Simulation summary

compound, space group, system, functional, remark, result, expt.
orthorhombic Sn3Ge3Si2, Pmm2, uniaxially strained by +1% along [010], PBE+D3(BJ), -, atomic volume 27.0 Å³/atom, -
orthorhombic GeHf2O6, C222, -, PBEsol, -, formation energy from the elements -2.77 eV atom⁻¹, -
rhombohedral ScInO3, R32, -, PBE, -, hole effective mass (harmonic mean over directions) 1.429 m₀, -
YSc2GaN4, C2/m, -1.2% uniaxial strain along [001], PBEsol, -, atomic volume 11.7 Å³/atom, -
monoclinic InGaAl4N6, Cm, (010) in-plane biaxial strain of -1%, HSE06@PBE, -, calculated electronic band gap 3.60 eV, -
Co2ZrSi6, P-3m1, "+2% biaxial strain in the (11-20) plane, other dimensions held", TPSS, -, electronic density of states near the Fermi level (within about 0.2 eV) 0.307 states/eV per atom, -
β-quartz GeO2, -, -, PBEsol, doubtful, D_calc 3.526 g/cm^3; mean nearest-neighbour distance 1.736 Å; lattice parameter c 5.897 Å; closest interatomic contact involving germanium 1.736 Å, "GeO2 (tetragonal, P42/mnm): density 6.3 g/cm³"
B2 ThP, -, -, r2SCAN, -, electronic density of states near the Fermi level (within about 0.2 eV) 0.736 states/eV per atom; average Fermi velocity 5.158 10⁵ m/s, -